First-principles data

At the DFT-LDA level, SnAgCd2 (F-43m, No. 216) shows a formation enthalpy of 0.14 eV/atom. According to PET-OMat-S (machine-learned potential), BeCdZn2S4 (I-42m) has a formation enthalpy of -0.82 eV/atom. At the PBEsol+D3 level, Li3H3I2ClBr3 (Cm, No. 8) (remark: doubtful: it includes the strain energy of another functional's geometry) shows a formation enthalpy of -1.03 eV/atom. At the SevenNet-l3i5 (machine-learned potential) level, Co2YP2 (I4/mmm, No. 139) shows a formation enthalpy of -1.06 eV/atom. According to PET-OMat-S (machine-learned potential), Cs2KYCl6 (Fm-3m) has a formation enthalpy of -2.34 eV/atom. At the MACE-MPA-0 (machine-learned potential) level, Ga2Sc (P6/mmm, No. 191) shows a formation enthalpy of -0.56 eV/atom. At the DFT (PBEsol) level, HfAgBaNaSe4 (I-4, No. 82) shows a formation enthalpy of -1.16 eV/atom. At the DFT (r2SCAN) level, Ag2CdGeSe2S2 (P1) shows a formation enthalpy of -0.42 eV/atom. At the DFT-LDA level, Al2VHf (P4/mmm, No. 123) shows a formation enthalpy of -0.24 eV/atom. According to MACE-MPA-0 (machine-learned potential), Al3TaTi2 (Pmmm, No. 47) has a formation enthalpy of -0.36 eV/atom. At the DFT (r2SCAN) level, Hf2N2Se (Immm, No. 71) shows a formation enthalpy of -1.86 eV/atom. According to DFT (r2SCAN), Ga3Zn2Ca (P6/mmm, No. 191) has a formation enthalpy of -0.23 eV/atom.